{"formula": "ScRuP", "sg": "P-62m", "xc": "r²SCAN", "volume [Å³ per atom]": 15}